Simulation summary

MgCdS2 (space group I-42d)
functional: r²SCAN
ordinary refractive index: 2.122
n (E ∥ c): 2.120